Q: What does RPBE on rescaled PBEsol geometries give for the (335) surface plane of Rh (rhodium metal) (Fm-3m) (non-reconstructed, misoriented from the (111) plane) (remark: not checked against measurements)?
A: The work function Φ is 4.74 eV.
In experiments on Rh (Fm-3m), the work function is 4.98 eV (thermionic).

Q: What does ωB97M-V//ωB97X-D3(BJ) give for the gas-phase dissociation AlCl2(Me-amd)⁺ → AlCl2⁺ + Me-amd (Me-amd: N,N'-dimethylacetamidinato) (remark: not checked against measurements)?
A: The dissociation energy at 0 K is 4.78 eV.

Task: estimate the ωB97M-V//ωB97X-D3(BJ) result for gaseous c-C5HF7 (name: 1,3,3,4,4,5,5-heptafluorocyclopentene).
Answer: vertical ionization potential 11.63 eV, adiabatic ionisation energy 11.15 eV and EA_ad 0.60 eV

Task: estimate the r2SCAN meta-GGA result for chlorine at the Σ3 (112)[1-10] symmetric tilt grain boundary in fcc copper (replacing copper 0.9 Å from the grain-boundary plane, one solute atom for every 0.63 nm²) (remark: this method missed its lab check).
Answer: segregation energy ΔE_seg from a bulk Cu substitutional site (negative if bound) -0.57 eV

Task: estimate the r²SCAN+rVV10 result for a surface Mo atom (bonded to 2 O and 10 Mo, and to N of the adsorbate; 1.1 Å below the adsorbate-free surface's top heavy atom; one of 2 alike) beside reacted Ta(NMe2)5 (split into C8H24N4Ta (on Mo and O) and C2H6N (on Mo)) on O-covered Mo(110) (0.50 ML, threefold sites, 2×1) (adsorbed at an areal density of 0.89/nm²) (remark: other products may be lower).
Answer: shortest Mo–O bond length 2.03 Å, distance from Mo to its farthest bonded O neighbor 2.11 Å, Mo-Mo bond length (min) 2.59 Å, maximum bond distance r_max(Mo–Mo) 3.19 Å and surface–adsorbate Mo–N bond length 2.17 Å

Q: What does rev-vdW-DF2 give for the MoSi₂(10-11) surface reaction SiBrI₃* → SiBrI₂* + I* (hexagonal crystal structure, Si-terminated slab) (remark: not checked against measurements; the surface itself rearranges)?
A: The reaction energy with each species adsorbed separately is -1.49 eV.

Task: estimate the rev-vdW-DF2 result for RhCl₃* + Al* → AlCl* + RhCl₂* on RhAl(110) (mixed Al/Rh termination) (remark: this method puts whole depositions too far uphill).
Answer: reaction energy with each species adsorbed separately -1.70 eV

Task: estimate the DFT-LDA result for indium-doped wurtzite Al₀.₇₅Sc₀.₂₅N (4.17% of cation sites) (zero pressure, one Al₃₄Sc₁₂In₂N₄₈ SQS).
Answer: longitudinal acoustic velocity along c (open circuit) 8.86 km/s

Q: What does harmonic transition-state theory on rev-vdW-DF2 give for cyclo[C(CH₂CH₃)(SiI)CHCHCHCH]_ads → cyclo[C(CH₂CH₃)(Si)CHCHCHCH]_ads + I_ads at the Ni/Si-terminated NiSi(111) surface (remark: this method missed its lab check on barriers; the saddle has no imaginary mode on a rigid slab; the surface itself rearranges; the barrier may be too low, as DFT didn't follow the whole path)?
A: The 200 °C forward rate constant, log10(k/s⁻¹) is 9.6, the 300 °C forward rate constant, log10(k/s⁻¹) is 10.2, the 400 °C forward rate constant, log10(k/s⁻¹) is 10.7 and the log10 of the site-normalized backward rate constant in s⁻¹ at unit coverages, 300 °C is 4.6.

Q: What does r²SCAN+rVV10 give for a t-HfO₂ (110) slab in vacuum (P42/nmc, 6 cation layers) (orientation given for a 3.6 × 3.6 × 5.2 Å bulk cell, each surface carrying 4 adsorbed H₂O per 26 Å²) (remark: not checked against measurements)?
A: The ΔE vs. bulk m-phase (P21/c) and free H₂O at 0 K is -194.5 meV per cation and the ΔE_bulk of the parent phase relative to the m-phase (P21/c) is 127.8 meV per cation.

Q: What does RPBE + dilute-defect thermodynamics give for IrSi (iridium monosilicide) (Pnma) (0.2 atomic percent excess silicon) (remark: the same calculation in r2SCAN missed its lab check on diffusion in compounds; the perfect crystal would probably distort at 0 K; a lower path may exist; the crystal distorts easily, so it may depend on the cell; may not be converged with the cell's size)?
A: The effective activation energy for Ir vacancy-mediated diffusion along the a axis at 300 °C (formation + migration) is 2.78 eV, the effective activation energy for Si vacancy-mediated diffusion along the a axis at 300 °C (formation + migration) is 4.71 eV, the Q_eff ∥ a (300 °C, Ir antisite-vacancy pair, formation + migration) is 9.17 eV, the Q_eff ∥ a (300 °C, Si antisite-vacancy pair, formation + migration) is 3.01 eV, the Q_eff for a-axis diffusion via divacancies at 300 °C, E_f + E_m is 4.65 eV and the apparent activation energy of a-axis diffusion by the Ir interstitial mechanism at 300 °C, including defect formation and migration is 5.36 eV.

Task: estimate the r2SCAN meta-GGA result for an In atom (with a share of the trapped electrons; neighbours O at 2.14, 2.26, 2.36 and 2.56 Å; nearest metal Ga at 2.58 Å; 4.13 Å from the defect) at interstitial H (charge -1; as a hydroxyl; nearest metals Ga at 2.6 Å, Ga at 2.6 Å, Ga at 2.7 Å, Ga at 2.8 Å and Ga at 2.8 Å) in amorphous In-Ga oxide (In:Ga = 1:5) (remark: a learned potential made the glass; metals trap two of the electrons, and in HSE06 such forms are almost never as stable as charge +1; includes a lasting rearrangement of the glass).
Answer: change in atomic-sphere s occupancy Δn_s (same atom, with the defect minus without) 0.17

Task: estimate the r²SCAN+rVV10 result for a C atom (bonded to 3 H and C; C-C 1.50 Å) of gaseous N,N'-dimethyl-2,4-pentanediimine (enamine) (Hnacnac) (free gas-phase molecule).
Answer: interatomic distance between bonded C and H atoms 1.09 Å

Q: What does HSE06 on r²SCAN geometries give for a Ga atom (with a share of the trapped electrons; neighbours O at 1.86, 1.90 and 1.98 Å; nearest metal Ga at 2.36 Å; 3.91 Å from the defect) at an O vacancy holding one H (charge -1; as H on metal; the missing O was bonded to 3 Ga; nearest metals Ga at 1.6 Å, Ga at 1.9 Å, Ga at 2.4 Å, Ga at 3.2 Å and Ga at 3.5 Å) in amorphous Ga2O3 (remark: such values missed their lab check; a learned potential made the glass; metals trap two of the electrons, and in HSE06 such forms are almost never as stable as charge +1)?
A: The nuclear quadrupole coupling constant C_Q of ⁷¹Ga is 29.0 MHz and the electric field gradient asymmetry parameter is 0.72.

Q: What does scalar-relativistic MP2 give for a single gas-phase pair of neutral Se and La atoms (head-on approach along the lowest potential curve found, at the stated c.m. energy) (remark: not checked against measurements; less sure, as one determinant describes the pair poorly)?
A: The r_min at 30 eV is 1.508 Å and the r_min at 1000 eV is 0.684 Å.

Task: estimate the optB88-vdW//r²SCAN+rVV10 result for methoxo(methyl)bis(methylcyclopentadienyl)hafnium adsorbed on bare cubic TaN(100), distorted (lateral cell area: 1.54 nm²) (remark: not checked against measurements; a structure isn't fully relaxed; its electronic state is in doubt; the ideal slab's distortion is peculiar to this cell).
Answer: adsorption energy of the intact molecule, negative when bound -2.07 eV

Task: estimate the r²SCAN+rVV10 result for a neutral P atom on N's site in adsorbate-free GaN(10-10) (1.32 nm² slab cell).
Answer: average P–host bond length in the topmost atomic layer 2.29 Å, d_mean of the P–host bonds, P in the 2nd atomic layer 2.24 Å, mean P–host bond distance with P in the 3rd atomic layer 2.23 Å, mean length of the P atom's bonds to the host (in the fourth atomic layer) 2.21 Å and d_avg of the P–host bonds with P in atomic layer 6 2.20 Å

Task: estimate the r²SCAN-D4/SMD//B3LYP-D4 with no outer waters result for the formation of [Zn(NH₃)₃(H₂O)₃]²⁺ from [Zn(NH₃)₂(H₂O)₄]²⁺ and NH₃ in aqueous solution with release of H₂O (remark: the same calculation in ωB97M-V/SMD missed its lab check; the method's mean absolute error on like measurements is 8.8 log units).
Answer: log stability constant (log₁₀ K) at 25 °C 4.3

Q: What does LDA + Kubo-Greenwood on PBEsol geometries give for random substitution of silicon by phosphorus in TiSi₂ (titanium disilicide) (Fddd) (c = 6.2/100 per lattice site, or 9% relative to Si sites only, static ions, directional average) (remark: not checked against measurements; the extrapolation to zero broadening is over 20% unsure)?
A: The residual electrical resistivity is 10.5 μΩ cm and the residual electrical resistivity normalized by defect concentration is 1.7 μΩ cm per % of sites.

Task: estimate the HSE06 on r²SCAN geometries result for an O atom (bonded to 1 In, 1 Ga and 1 Zn; 2.73 Å from the defect) at an O vacancy (charge +2; the missing O was bonded to 2 In and 1 Zn; nearest metals In at 2.0 Å, In at 2.1 Å, Zn at 2.8 Å, Zn at 3.5 Å and Ga at 3.6 Å) in InGaZnO₄ in the amorphous phase (remark: such values missed their lab check; a learned potential made the glass; includes a lasting rearrangement of the glass; the sign means little, as η is near 1).
Answer: ¹⁷O C_Q 3.52 MHz

Q: What does PBEsol ΔSCF on r²SCAN+rVV10 geometries give for an F atom (bonded to Ru of the surface) of adsorbed atomic F on Ru(0001)-(2×2) with 0.25 ML of O in hcp sites (adsorbed at an areal density of 0.99/nm²) (remark: its lab check passed, but had no case like this)?
A: The BE(F 1s) relative to the Fermi edge with single-line experimental calibration is 682.17 eV.

Q: What does scalar-relativistic r²SCAN give for a single gas-phase pair of neutral Kr and Te atoms (spin treatment: unrestricted, state: lowest found)?
A: The spin-squared expectation value ⟨S²⟩ at 3.5 Å is 2.01 and the spin-squared expectation value ⟨S²⟩ at 3.75 Å is 2.01.

Task: estimate the ωB97M-V//ωB97X-D3(BJ) result for the gas-phase dissociative ionization e⁻ + Ru(CO)(NH3) → Ru(NH3)⁺ + CO + 2 e⁻ (remark: not checked against measurements; unsure, as CCSD(T) disagrees).
Answer: thermochemical threshold at 0 K 8.07 eV

Task: estimate the CCSD(T)//ωB97X-D3(BJ) result for gaseous AsHF2 (name: difluoroarsine) (remark: not checked against measurements).
Answer: adiabatic ionisation energy 10.89 eV, EA_ad 0.71 eV and negative-ion vertical detachment energy 2.94 eV

Task: estimate the LAK on r²SCAN geometries result for an O atom (bonded to 3 In and 1 Ga; 2.77 Å from the defect) at interstitial H (charge -1; as H on metal; nearest metals Ga at 1.5 Å, Ga at 3.0 Å, In at 3.0 Å, Ga at 3.1 Å and Ga at 3.2 Å) in amorphous In-Ga oxide (In:Ga = 3:1) (remark: such values missed their lab check; a learned potential made the glass; usually not the lowest form at this charge).
Answer: ¹⁷O C_Q 3.23 MHz

Q: What does r2SCAN meta-GGA give for an O atom (bonded to 1 In, 2 Ga and 1 Zn at 1.86 to 2.36 Å) in amorphous mixed oxide of indium, gallium and zinc in the atomic proportions 2:1:1 (defect-free, melt-quenched sample 4) (remark: such values missed their lab check; a learned potential made the glass)?
A: The ¹⁷O C_Q is -2.95 MHz and the electric field gradient asymmetry parameter is 0.36.

Q: What does r2SCAN meta-GGA give for slip by 1/6[11-2] on (111) in InSb (F-43m) (in the glide set, under 2% compressive biaxial strain in the plane) (remark: not checked against measurements)?
A: The unstable stacking-fault energy, relaxed only along the normal is 969 mJ/m², the normalised shear displacement at the peak of the γ-line, out-of-plane relaxation only is 0.5, the ideal shear strength (atoms relaxed only normal to the slip plane) is 12.27 GPa and the γ-surface energy at the full slip vector, atoms relaxed only perpendicular to the slip plane is 31.2 mJ/m².

Q: What does unimolecular rate theory on ωB97M(2)//PBE0-D3(BJ) give for gaseous CoCp2 (N₂ bath gas at 100 Pa, reactant at 10 Pa) (remark: the same calculation in ωB97M-V missed its lab check on main-group rates; far from the other functionals; a ground state's spin is unsure)?
A: The log10 of the upper-bound overall first-order rate of one-step unimolecular decomposition in s⁻¹ at 100 °C is -43.8, the log10 of the upper-bound overall first-order rate of one-step unimolecular decomposition in s⁻¹ at 200 °C is -30.3, the log10 of the upper-bound overall first-order rate of one-step unimolecular decomposition in s⁻¹ at 300 °C is -21.5 and the log10 of the upper-bound overall first-order rate of one-step unimolecular decomposition in s⁻¹ at 400 °C is -15.3.

Task: estimate the harmonic transition-state theory on RPBE//rev-vdW-DF2 result for the reaction Ni(EtCp)2* → Ni(EtCp)* + (EtCp)* on Al/Ni-terminated NiAl(110) (remark: the saddle is mainly another motion than the bond's breaking; the reactant is unbound in this method, so this means little).
Answer: 200 °C forward rate constant, log10(k/s⁻¹) 1.4, 300 °C forward rate constant, log10(k/s⁻¹) 3.3 and 400 °C forward rate constant, log10(k/s⁻¹) 4.7

Q: What does detailed balance with unit sticking on r²SCAN+rVV10//rev-vdW-DF2 give for the Si₂H₆ adsorbate on the Si termination of TiSi(210) (axis convention b < c < a) (remark: the same calculation in rev-vdW-DF2 missed its lab check on binding energies; an adsorbate has partly split)?
A: The base-10 logarithm of the desorption rate constant in s⁻¹ at 200 °C is -2.8, the base-10 logarithm of the desorption rate constant in s⁻¹ at 300 °C is 0.8 and the base-10 logarithm of the desorption rate constant in s⁻¹ at 400 °C is 3.3.

Q: What does PBE0-D3(BJ)//ωB97X-D3(BJ) give for the gas-phase abstraction Co(tmeda)Cl2 + H → Co(CH3N(CH2)CH2CH2N(CH3)CH3)Cl2 + H2 (tmeda: tetramethylethylenediamine) (remark: the same calculation in ωB97M-V missed its lab check on activation energies; spin-contaminated)?
A: The activation enthalpy at 298 K relative to the separated reactants on the triplet surface is 44.0 kJ mol⁻¹.

Task: estimate the GGA-PBEsol result for the band of the bend of SiH bonded to C and two Si (mixed with the C-Si stretch of SiH3 bonded to C; skeletal bend at C bonded to four Si; the higher in wavenumber of 2 such; one mode per cell) at the reacting site after the step SiH4(g) → SiH3* + H* (at the two atoms of one dimer (bare Si and bare C)) on (2×1) reconstruction of clean Si(001) (lateral cell size 2.4 nm²) (remark: not checked against measurements; the product may have lower forms).
Answer: infrared intensity per cell for polarization perpendicular to the surface 26 km/mol